We ran rMS-RPBEl on a (110) film of MgRu2Al3 (about 9 Å thick (on the ordered crystal's own axes), with In for the outermost Al) (remark: doubtful) and found that its density of states N(E) averaged over approximately EF ± 0.2 eV is 0.637 states/eV per atom.

We ran LDA+U on the (11-20) surface of Ta2VO6 [P-31m] (5.2 Å film) and found that its maximum local spin moment is 2.301 Bohr magnetons.

We ran WC on chalcopyrite copper aluminum diselenide [I-42d] and found that its computed band gap Eg is 0.93 eV. When it is measured, the band gap is 2.67 eV (chalcopyrite, 298 K).

When the (10-10) surface of MgCu2 [P63/mmc] (8.5 Å film) is calculated with GGA-PBEsol, the E_vac − EF is 3.77 eV.

We ran PBEsol+SOC on triuranium silicide [I4/mcm] (remark: doubtful: it includes the strain energy of another functional's geometry) and found that its E_form is -0.25 eV atom⁻¹. In experiments on it, the formation enthalpy is -22 kcal/mol (298 K).

We ran GGA-PBEsol on Co1 Ir4 Ru4 [I4/mmm] and found that its density of states N(E) averaged over approximately EF ± 0.4 eV is 0.981 states/eV per atom.

We ran r2SCAN+SOC on Al2 C3 Th2 [Pnnm] and found that its density of states N(E) averaged over approximately EF ± 0.4 eV is 0.139 states/eV per atom.

When Zr3AlSe [Cmcm] is calculated with r²SCAN, the E_form is -0.77 eV atom⁻¹.

When the (11-20) surface of Ti2N [P-31m] (10.2 Å film) is calculated with MACE-MPA-0 (machine-learned potential), the γ_surf is 2.49 J m⁻².

We ran OFR2 on Ba1 Cu2 Si1 [Pmmn] and found that its density of states N(E) averaged over approximately EF ± 0.2 eV is 0.374 states/eV per atom.

When neutral Cu at an interstitial site (Cu_{i}) in O8 Si1 Sr1 V2 [P-3] (36-atom host supercell, chemical potentials taken from the elemental phases) is calculated with r2SCAN+D3(BJ), the E_f is 1.87 eV.

When Ag2 Cd1 Ge1 Se1 Te3 [Cm] is calculated with HSE, the shortest interatomic distance d_min is 2.401 Å.